Calculated properties

Ru(0001) on Ta2C(01−12) (anti-CdI2 structure); r2SCAN+rVV10; work of interfacial separation per unit area 4.49 J/m²; Wad (capped at 2γ_metal) 4.49 J/m²; contact angle (CA) 67.4 deg; interface spacing 1.92 Å
CuAl2SiBS7 in P31; r²SCAN; average volume per atom 21 Å³ per atom